First-principles data

crystal	space group	observed	functional	result
tetragonal BaMg2F6	P4/mmm	-	r²SCAN	computed E_gap 8.07 eV
monoclinic Sr11SnV24O72	Pm	-	r²SCAN	volumetric mass density 4.26 g/cc; energy above the lowest-energy combination of other phases 16 meV per atom; cohesive energy (E_coh) 5.92 eV/atom
Tl4SiS4	Cc	Tl4SiS4 (phase not stated): band gap = 2.2 eV	r²SCAN	computed E_gap 2.21 eV
Au3Al2	Pnma	-	r²SCAN	average volume per atom 17.4 A^3/atom